At the GGA-PBEsol level, Cd2HgO3 in Imm2, no. 44 shows a bulk modulus B_0 of 102 GPa.